1. TaMo3 (Immm), +1.5% shear strain between [010] and [001]: MACE-MPA-0 (machine-learned potential) E_strained − E_unstrained 1.944 meV/atom, shear stress τ 2.547 GPa
2. PtNO2F6 (Cmmm), at 3 gigapascals: PBEsol+SOC magnetic moment 0.05 μB per atom
3. BaSrSi (F-43m): PET-MAD-S 1.6+D3(BJ) (machine-learned potential) incompressibility 29 GPa
4. Cd2HgZn3Te6 (P3m1): hybrid DFT (HSE06) theoretical electronic band gap 1.22 eV
5. Cu2HgSiS2Se2 (Fmm2): DFT (r2SCAN) min. optical phonon freq. at Γ (imag. as negative) 32.07 1/cm, lattice thermal conductivity (κ_xx + κ_yy + κ_zz)/3 at 300 K 1.301 W/m·K, average κ_L at 300 K (isotopically pure) 1.316 W/m·K
6. SrCuSeF (P4/nmm), -2% uniaxial strain along [110]: DFT-PBEsol E_strained − E_unstrained 1.542 meV/atom, applied uniaxial stress (σ > 0 for tension) -1.424 GPa
7. Au3VTe4 (P-43m): DFT-PBEsol enthalpy of formation -0.12 eV per atom
8. Mg2Sc2Cu3 (R-3m): HSE12 average DOS within approximately ±0.2 eV of the Fermi level 0.385 states/eV per atom